Calculated properties

cubic perovskite PbVO₃ was studied in HSE (remark: doubtful), where its largest on-site spin moment equals 1.135 Bohr magnetons.
Within RPBE, K₂CuBiBr₆ [Fm3̄m] (at 2 GPa) (remark: without LO-TO splitting) is found to have a highest-frequency Γ mode without LO–TO splitting of 191 cm⁻¹.
As measured, unstrained GaN (cubic, F-43m) has a band gap of 3.3 eV. Within PBE0@PBE, zincblende GaN [F4̄3m] (+1.5% uniaxial deformation along [111], cell otherwise fixed) is found to have a calculated lowest direct bandgap of 3.496 eV.
Within HSE03, CaCo₂O₄ [Fd3̄m] is found to have a calculated lowest direct bandgap of 3.980 eV.
Ga7P4As3 [R3] (+1% biaxial strain in the (0001) plane) was studied in HSE06@PBE, where its calculated lowest direct bandgap equals 1.898 eV.
In experiments on Ge2N2O (phase not stated), the refractive index is 1.8 (film, GeO2 layer nitrided by long ammonia anneal). Within GGA-PBE, Ge₂N₂O [Cmc2₁] is found to have a one-third of the trace of the high-frequency dielectric tensor of 4.145 and a mean long-wavelength refractive index of 2.036.
Within GGA-PBEsol, MnNi₃F₈ [P2/m] is found to have a volume per atom of 11.3 Å³/atom.
ordered Mg₀.₃₇₅Cd₀.₂₅Zn₀.₃₇₅O [P3m1] (uniaxial strain ∥ [11̄00]: -3%) was studied in MACE-MPA-0 (machine-learned potential), where its volume per atom equals 13.2 Å³/atom.
Si₇C₃ [Imm2] (at 8 GPa) was studied in GGA-PBEsol, where its a-axis lattice constant equals 3.217 Å, its cell length b equals 3.375 Å, its length of lattice vector c equals 24.70 Å, its D_calc equals 2.880 g/cm3, its mean NN distance equals 1.996 Å and its shortest C–X distance (X in the first shell) equals 1.886 Å.
Au₄In₇Bi [Amm2] (+0.8% isotropic strain within the (100) plane) was studied in PET-OMat-S (machine-learned potential), where its volume per atom equals 25.8 Å³/atom.
Within GGA-PBE, La₅Ni₆Ga₁₁ [Cmmm] is found to have a largest on-site spin moment of 0.000 Bohr magnetons.
Within LAK, ordered Hf₀.₅Zr₀.₅O₂ [R3̄m] is found to have an electron effective mass of 1.06 mₑ.
Within CHGNet 0.3.0 (machine-learned potential), TaTiN2 [P4/mmm] (+2.4% biaxial strain in the (001) plane, other dimensions held) is found to have a lowest q = 0 optical phonon frequency ν_opt (minus sign if imaginary) of -98.19 cm⁻¹.
CaHf₂O₅ [Cmcm] (+1.5% equibiaxial strain in (001), other strain components zero) was studied in r²SCAN, where its electron effective mass equals 0.78 mₑ.
Ag3Cu3Sn2 [P-6m2] (-2.4% uniaxial strain along [1-100]) was studied in GGA-PBEsol, where its density of states within about 0.2 eV of the Fermi energy equals 0.267 states/eV per atom, its elastic strain energy equals 2.808 meV/atom and its uniaxial stress σ (positive in tension) equals -2.118 GPa.
Within DFT-LDA, CdPbSTe [R3m] (remark: without LO-TO splitting) is found to have a highest-frequency Γ mode without LO–TO splitting of 189 cm⁻¹.
Within GW (G0W0 from PBE), YInN2 [P3m1] is found to have a calculated E_gap of 1.83 eV.
Within PET-MAD-S 1.6 (machine-learned potential), Zr₄VC₅ [R3̄m] (-0.75% isotropic strain within the (0001) plane) is found to have a volume per atom of 12.1 Å³/atom.
Within MACE-MPA-0 (machine-learned potential), ordered PtIn₁.₂₅Ga₀.₇₅ [P4̄3m] is found to have a longitudinal wave velocity of the polycrystalline aggregate of 3.257 km s⁻¹, a transverse acoustic velocity vT in polycrystalline form of 1.336 km s⁻¹ and a Debye temperature ΘD from the average sound velocity of 162.8 K.
Experiment gives KTaO3 (Pm-3m) a bulk modulus of 230 GPa. Within GGA-PBEsol, perovskite KTaO₃ is found to have a K0 of 203 GPa.
ZrWO₅ [Pm] (-1.5% isotropic strain within the (100) plane) was studied in GGA-PBEsol, where its a-axis lattice constant equals 3.904 Å, its cell length b equals 3.724 Å, its length of lattice vector c equals 6.457 Å, its D_calc equals 6.330 g/cm3, its mean NN distance equals 1.881 Å and its shortest O–X distance (X in the first shell) equals 1.778 Å.
Within SCAN, TaNbCN [P3m1] is found to have a density of states within about 0.2 eV of the Fermi energy of 0.476 states/eV per atom and an average electron speed at the Fermi level of 3.971 10⁵ m/s.
Measurements on unstrained MgO (Fm-3m) find a band gap of 8.0 eV (probably optical gap). Within HSE06@PBE, h-MgO [P63/mmc] (+1.5% uniaxial strain along [0001]) is found to have a calculated lowest direct bandgap of 4.791 eV.
Within LDA (VWN), LaTe [Fm3̄m] (lattice fixed to that of InTe) is found to have a density of states within about 0.2 eV of the Fermi energy of 0.644 states/eV per atom and an average electron speed at the Fermi level of 6.782 10⁵ m/s.